Simulation summary

diffusion of the Al self-interstitial in bulk CsCl-type RuAl; r2SCAN meta-GGA (remark: not checked against measurements; the defect's lowest form includes an antisite, and might come apart; a path might leave an antisite behind); migration barrier 0.53 eV
gaseous GeBrI, name: bromoiodogermylene; r2SCAN-D4//ωB97X-D3(BJ) (remark: not checked against measurements; probably a little low, as the bonds to iodine come out too short); vertical electron affinity 1.56 eV; anion vertical detachment energy 1.91 eV
an isolated pair of neutral O and Pb atoms, lowest electronic state found, classical scattering by the repulsive part of the potential, by centre-of-mass energy; scalar-relativistic Hartree-Fock (remark: not checked against measurements); momentum-transfer cross section (at 100 eV) 3.41 Å²; momentum-transfer cross section (at 300 eV) 2.03 Å²; momentum-transfer cross section (at 1000 eV) 1.03 Å²; momentum-transfer cross section (at 3000 eV) 0.496 Å²
low-density amorphous InGaZnO4 (5.53 g/cm³), Ga atom (bonded to 4 O; 2.48 Å from the defect) at an O vacancy (charge 0; the missing O was bonded to 1 In and 2 Ga; nearest metals Ga at 1.6 Å, In at 1.7 Å, Ga at 2.5 Å, Zn at 3.0 Å and Ga at 3.5 Å); r2SCAN meta-GGA (remark: such values missed their lab check; a learned potential made the glass); quadrupole coupling C_Q of ⁷¹Ga 19.0 MHz; field-gradient asymmetry η 0.59